DFT results

| formula | system | method | remark | result |
|---|---|---|---|---|
| interfacial Mn in the Mo(110)/Ti-TiN(111) coincidence interface (Ti-terminated TiN) | one solute atom per 0.98 nm², matched at 14:13 surface cells, rotated by 0.8°, TiN strained by 0.2% and -2.7% | DFT-r2SCAN | not checked against measurements; an idealized interface, with no sites tried inside the TiN | free-surface segregation energy from a substitutional site in bulk Mo (negative if bound) (solute on the Mo fracture surface) -0.65 eV |
| Zr at the bcc Mo Σ9 (221)[1$\bar{1}$0] symmetric tilt GB | one solute atom per 0.89 nm² | DFT-r2SCAN | not checked against measurements | free-surface segregation energy from a substitutional site in bulk Mo (negative if bound) (solute at its most stable site on either fracture surface) -1.26 eV |
| Mg at the coincidence interface of Mo(110) with Ru(0001) | one solute atom per 1.05 nm², matched at 15:16 surface cells, rotated by 24.7°, Ru strained by 3% and 0.9% | DFT-r2SCAN | not checked against measurements; an idealized interface, with no sites tried inside the Ru | free-surface segregation energy from a substitutional site in bulk Mo (negative if bound) (solute on the Ru fracture surface) -1.58 eV |